{"formula": "(100)-oriented Ge surface", "sg": "P43212, No. 96", "case": "top layer Ge, then Ge, Ge and Ge", "xc": "DFT (r2SCAN)", "displacement of surface germanium atoms away from the middle of the slab [Å]": -0.67}